amorphous HfO2 with 6.7 OH per nm², then modified (added HCl: 0.8 per nm²), recoil ejection of HfCl from the surface, kick along the outward normal to the group HfCl as a whole, which has 6 Hf-O bonds to the surface and whose Hf lies 3.26 Å below the highest atom, 1.19 nm² cell at 0 K, one trajectory after a recoil of 20.41 eV, the departing fragment being the kicked atoms with any ligands that hung on them, less any that have broken away; r2SCAN molecular dynamics (remark: may be off, as the trajectory didn't conserve energy well; a learned potential made the glass); force pulling the departing fragment back at t = 328.33 fs 1.21 eV/Å
tungsten (110) (clean starting surface, added oxygen coverage 4.7 nm⁻²), recoil ejection of WO2 from the surface, WO2 incl. shared ligands, outward surface-normal recoil of 14.04 eV (one trajectory), 10 W-W and 4 O-W surface bonds, W 1.15 Å below the top atom, 0.85 nm² cell, 0 K, fragment: kicked atoms plus attached ligands, detached ones removed; r2SCAN molecular dynamics; force pulling the departing fragment back at t = 15.47 fs 7.92 eV/Å; force pulling the departing fragment back at t = 34.3 fs 4.20 eV/Å; force pulling the departing fragment back at t = 54.7 fs 1.39 eV/Å; force pulling the departing fragment back at t = 75.7 fs 3.49 eV/Å; force pulling the departing fragment back at t = 99.7 fs 5.98 eV/Å; force pulling the departing fragment back at t = 137.82 fs -2.03 eV/Å
H-passivated Si0.5Ge0.5(100)-2×1 (one H on every dimer atom) after an uptake of 2.4 HCl/nm², recoil ejection of Cl from the surface, kick along the outward normal to the Cl atom, which has 1 Cl-Si bond to the surface and is outermost, 1.22 nm² cell at 0 K, one trajectory after a recoil of 4.203 eV, the departing fragment being the kicked atoms with any ligands that hung on them, less any that have broken away; r2SCAN molecular dynamics; force pulling the departing fragment back at t = 10.71 fs 1.88 eV/Å; force pulling the departing fragment back at t = 23.46 fs 2.39 eV/Å; force pulling the departing fragment back at t = 38.86 fs 2.55 eV/Å; force pulling the departing fragment back at t = 69.66 fs 1.20 eV/Å; force pulling the departing fragment back at t = 131.26 fs 0.89 eV/Å; force pulling the departing fragment back at t = 243.46 fs 0.82 eV/Å